formula & space group & case & theory & remark & result \\
\hline
orthorhombic Cs3TaO2S2 & Imm2, orthorhombic & at 0.5 GPa & PBEsol & - & V/N 32.6 Å³/atom \\
YScIn2N4 & R3m & -3% uniaxial strain along [0001] & PBEsol & - & average lateral strain 0.699 % \\
orthorhombic Sr2ZnO3 & Imm2, orthorhombic & - & SevenNet-l3i5+D3(BJ) (machine-learned potential) & doubtful & compression modulus 91 GPa \\
MnFeCo2Ni8 & Fmm2 & - & PBEsol & - & mean density of states in a window of roughly ±0.4 eV centred on EF 1.280 states/eV per atom; spin polarization near the Fermi level -34.89 %; Hill-averaged shear modulus GH 107.2 GPa; modulus of elasticity (Hill average) 275.2 GPa; highest zone-center phonon frequency of the computed cell 318.7 cm-1; highest spin moment of any atom 2.729 μB \\
Ru6Ge2Si & P-6 & - & HSEsol & - & V/N 13.5 Å³/atom \\
CuAgCdSnSSe3 & P1 & - & HSE06 & - & formation energy per atom -0.48 eV/atom \\
In3AlN3As & Cm & - & r2SCAN & - & V/N 16.6 Å³/atom \\
rhombohedral Ge3Sb2S6 & R3m, rhombohedral & - & r2SCAN+rVV10 & - & formation energy per atom -0.25 eV/atom \\